r²SCAN run on monoclinic Cs2PdSb2 [C2/c], Pd-site Cu, 1 in 6 finished: substitution energy = 1.19 eV
HSE06 run on δ′-NbN [P63/mmc], Co substituting for Nb, 1 in 24 (remark: doubtful: it includes the strain energy of another functional's geometry) finished: substitution energy = 2.82 eV
PET-OMAD-S (machine-learned potential) run on rhombohedral CaCu3 [R-3m], Ca-site Hf, 1 in 8 finished: substitution energy = 1.07 eV
r²SCAN run on tetragonal Nb14ZnSn [P4/mmm], Nb-site Ta (site 1 of 5), 1 in 28 finished: substitution energy = 0.11 eV
PBEsol run on AgAl6 [R-3m], Li substituting for Ag, 1 in 4 finished: substitution energy = -0.32 eV
mBEEF run on monoclinic In4Ga3N7 [Cm], N-site As (site 6 of 7), 1 in 21 (remark: doubtful: it includes the strain energy of another functional's geometry) finished: substitution energy = 1.85 eV
r2SCAN+rVV10 run on trigonal ZrSn2Se6 [P-3m1], Se-site Cl (site 3 of 3), 1 in 24 (remark: doubtful: it includes the strain energy of another functional's geometry) finished: substitution energy = -0.67 eV
HSE06 run on α′-Ga2S3 [Cc], Ga-site Rh (site 2 of 2), 1 in 12 finished: substitution energy = 2.55 eV
PET-OMat-S (machine-learned potential) run on rock salt ZrN [Fm-3m], Zr-site Rh, 1 in 16 finished: substitution energy = 4.36 eV
r²SCAN run on tetragonal InGaP2 [P-4m2], P-site Si (next to 4 In), 1 in 12 finished: substitution energy = 1.83 eV
r²SCAN run on trigonal GaAlAs2 [P3m1], Ga-site Pb (site 1 of 3), 1 in 12 finished: substitution energy = 1.96 eV
HSE06 run on orthorhombic V2TiMoO8 [Immm], O-site P (next to 1 Mo, 1 Ti and 1 V), 1 in 24 (remark: doubtful: it includes the strain energy of another functional's geometry) finished: substitution energy = 5.25 eV
PBEsol run on hexagonal ScTe [P6_3/mmc], Sc-site Nb, 1 in 16 finished: substitution energy = 2.49 eV
PBEsol run on trigonal Sc2ZrN3 [P-3m1], Zr-site Mo, 1 in 4 finished: substitution energy = 3.05 eV
SevenNet-0 (machine-learned potential) run on monoclinic ScGa5Al2N8 [Cm], Ga-site Sn (site 5 of 5), 1 in 10 finished: substitution energy = 1.81 eV
LDA run on monoclinic Li6S2Se [C2/m], S-site P, 1 in 8 (remark: doubtful: it includes the strain energy of another functional's geometry) finished: substitution energy = 3.78 eV
LDA run on fcc NpH2, Np-site La, 1 in 8 (remark: not the ground state) finished: substitution energy = -1.81 eV
r²SCAN run on monoclinic TiMo2Al8 [Cm], Ti-site Ta, 1 in 5 finished: substitution energy = 0.23 eV
LDA run on trigonal Sn2S3Se [P3m1], S-site Cl (site 4 of 6), 1 in 18 (remark: doubtful: it includes the strain energy of another functional's geometry) finished: substitution energy = -0.44 eV
HSE06 run on InAl2P3 [R3], Ge substituting for Al (site 1 of 2), 1 in 16 finished: substitution energy = 2.37 eV
LDA run on monoclinic LiP [P2_1/c], P-site Te (4-fold site), 1 in 32 (remark: doubtful: it includes the strain energy of another functional's geometry) finished: substitution energy = 1.28 eV
r²SCAN run on orthorhombic Ba5InGa2 [Fmmm], Ga-site Sn, 1 in 8 finished: substitution energy = -0.97 eV
HSE06 run on rhombohedral Pd4In3 [R-3], In-site Zn, 1 in 12 finished: substitution energy = 0.22 eV
r2SCAN+rVV10 run on orthorhombic WSeTe [Pmmn], Se-site Bi, 1 in 8 finished: substitution energy = 2.35 eV